Calculated properties

perovskite BaTiO3 with 2 Na for Ba and 2 Ta for Ti in 8 formula units, one quasi-random cell, stress-free, space group Cm / r2SCAN+rVV10 (remark: not checked against measurements) / CN_eff(Ba) 11.8 / largest Ba displacement magnitude u_max from ideal positions 0.13 angstrom / average bond length at the Ti sites 1.941 angstrom / minimum bond length around Ti 1.817 angstrom / CN_eff(Ti) 5 / largest Ti displacement magnitude u_max from ideal positions 0.25 angstrom
Ba-alloyed SrTiO3 perovskite with 4 Ba on the Sr sublattice per 8 formula units, one quasi-random cell, (111) film clamped to the lattice of SrRuO3, space group Cc / r2SCAN+rVV10 (remark: not checked against measurements; for one orientation of the dopants) / CN_eff(Ba) 11.9 / largest Ba displacement magnitude u_max from ideal positions 0.06 angstrom / average bond length at the Ti sites 1.952 angstrom / minimum bond length around Ti 1.880 angstrom / CN_eff(Ti) 5.7 / largest Ti displacement magnitude u_max from ideal positions 0.13 angstrom